Calculated properties

compound; space group; system; functional; remark; result
ZnInAlTe4; I-4; Hg_In defect, on 1 of 5 sublattice sites; DFT-r2SCAN; -; substitution energy E_sub 1.53 eV
Sc2I3; C2/m; neutral I vacancy (site 1 of 3), 30-atom cell, Sc-rich; DFT (LDA); doubtful: it includes the strain energy of another functional's geometry; ΔEf 1.26 eV
Ta3MoZn8; P3m1; Cu_Zn defect (site 1 of 4), on 1 of 24 sublattice sites; DFT-PBEsol; -; N(E) within ~0.4 eV of EF 0.425 states/eV per atom
Co2AgCu2Al5 (010); Cm; d_slab = 6.0 Å; DFT-PBEsol; -; surface energy per unit area 1.68 J m-2
P2-NaCoO2; -; -; DFT-PBEsol; -; cell volume per atom 9.3 Å^3/atom
Sc3TaNb2C6 (010); C2/m; d_slab = 4.8 Å; DFT-HSE06; doubtful: it includes the strain energy of another functional's geometry; surface energy per unit area 3.50 J m-2
Fr3Sb; I4/mmm; -; DFT-HSE06; -; cell volume per atom 53.1 Å^3/atom
SrNiSiN; P4/nmm; -; DFT (LDA); -; N(E) within ~0.4 eV of EF 0.359 states/eV per atom
chalcopyrite CuAlSe2; -; Te_Al defect, 10% Te doping; PBEsol+D3(BJ); -; "total spin magnetic moment of the cell 1 Bohr magnetons; maximum atom-resolved spin moment 0.325 Bohr magnetons"
PtIn4Ga; P4/mmm; -; DFT-PBEsol; -; cell volume per atom 22.8 Å^3/atom
Tl3OAt (11-20); P63/mmc; d_slab = 10.8 Å; DFT-PBEsol; -; E_vac − E_VBM 4.66 eV
Nb5Cu (101); P4/mmm; d_slab = 12.4 Å; DFT-HSE06; -; calculated bandgap 0.00 eV
GdRu2B2; Fddd; (001) surface, 9.7 Å film; DFT-r2SCAN; -; magnetic moment per atom 1.41 Bohr magnetons per atom
CsAgTeS3 (001); P21/c; d_slab = 4.1 Å; DFT-PBEsol; -; CBM depth below vacuum 3.62 eV
YB; R-3m; Y_i⁰ defect, 28-atom simulation cell; DFT-PBEsol; -; N(E) within ~0.4 eV of EF 0.610 states/eV per atom
Sn2Si5C (010); Cm; d_slab = 5.8 Å; DFT-PBEsol; -; surface energy per unit area 1.09 J m-2